Computed values

We ran r2SCAN meta-GGA on Nb5Te4 (I4/m) and found that its ΔHf is -0.45 eV atom⁻¹.

When Cs2MgSn (Cmcm) is calculated with GGA-PBEsol, the ΔHf is -0.19 eV atom⁻¹.

We ran r2SCAN meta-GGA on Ni3Sn2Sb (Cmcm) and found that its ΔHf is -0.24 eV atom⁻¹.

We ran SCAN+rVV10 on MnPtSeS3 (Pm) (remark: not the ground state) and found that its ΔHf is -0.65 eV atom⁻¹.

We ran BEEF-vdW on Y6Ga2Al (P-62m) (remark: doubtful: it includes the strain energy of another functional's geometry) and found that its ΔHf is -0.35 eV atom⁻¹.

When Sc5SiSe4 (I4/m) is calculated with AM05 (remark: doubtful: it includes the strain energy of another functional's geometry), the ΔHf is -1.49 eV atom⁻¹.

We ran vdW-DF2 on Y2RhGa3 (P6_3/mmc) (remark: doubtful: it includes the strain energy of another functional's geometry) and found that its ΔHf is -0.53 eV atom⁻¹.

When SrZnGa2 (Cmcm) is calculated with r²SCAN+SOC (remark: doubtful: it includes the strain energy of another functional's geometry), the ΔHf is -0.36 eV atom⁻¹.